rocksalt rubidium fluoride (Fm-3m, cubic), under uniaxial strain of +2% in the [110] direction
functional: GW (G0W0 from PBEsol)
calculated band gap: 9.00 eV
experimental value: unstrained RbF (Fm-3m): band gap = 10.4 eV

Sr2LaNbO6 (C2/m, monoclinic)
functional: evGW@r2SCAN
calculated band gap: 5.43 eV

Ca4Cd2As2BiSb (Cm, monoclinic)
functional: PBE0
calculated band gap: 1.61 eV

LuAgS2 (I41md, tetragonal), at a pressure of 3 GPa
functional: HSE06
calculated band gap: 1.92 eV